DFT results

Compound	Space group	Theory	Result
Pt2Ru3Ta2	C2/m	r²SCAN	mean ε2 over 800–2500 nm (interband only, no Drude term) 60
Al2Mg5	C2/m	r²SCAN	Al 3p orbital occupancy per atom 3.3; E_F-referenced center of mass of the occupied Al 3p partial DOS -2.75 eV